| Compound | Case | Functional | Remark | Result |
|---|---|---|---|---|
| two-atom system of uncharged Co and Sb in free space | lowest-lying state found, unrestricted orbitals | scalar-relativistic Hartree-Fock | unlike r2SCAN's | net number of unpaired spins (0.35 Å apart) 4; net number of unpaired spins (1.3 Å apart) 4; net number of unpaired spins (1.4 Å apart) 4; net number of unpaired spins (1.5 Å apart) 4; net number of unpaired spins (1.6 Å apart) 4; net number of unpaired spins (2.2 Å apart) 2 |
| an isolated pair of neutral Si and Se atoms | lowest electronic state found, spin-unrestricted | scalar-relativistic r²SCAN | - | net number of unpaired spins (0.2 Å apart) 2; net number of unpaired spins (0.25 Å apart) 4; net number of unpaired spins (0.3 Å apart) 4; net number of unpaired spins (0.35 Å apart) 2; net number of unpaired spins (0.4 Å apart) 2; net number of unpaired spins (0.45 Å apart) 2 |
| an isolated pair of neutral Ne and Sb atoms | lowest electronic state found, spin-unrestricted | scalar-relativistic ωB97M-V | unlike r2SCAN's | net number of unpaired spins (2 Å apart) 1 |
| two-atom system of uncharged H and Ru in free space | lowest-lying state found, unrestricted orbitals | scalar-relativistic r²SCAN | - | net number of unpaired spins (0.6 Å apart) 3; net number of unpaired spins (0.7 Å apart) 3; net number of unpaired spins (0.8 Å apart) 3; net number of unpaired spins (0.9 Å apart) 3; net number of unpaired spins (1 Å apart) 3; net number of unpaired spins (1.1 Å apart) 3 |